First-principles data

LiNbO3-type ZnTiO3 (R3c)
functional: r2SCAN
electron DOS mass m_de: 14 m_e
effective density of states in the conduction band at 300 K: 1.3e+21 cm⁻³
energy separation to the next conduction band: 0.00 eV
hole eff. mass: 2.8 m_e
hole DOS effective mass: 4.5 m_e
VB effective density of states at 300 K: 2.4e+20 cm⁻³